Compound, Method, Calculated smallest direct gap [eV]
wurtzite GeSi, PBEsol, 0.413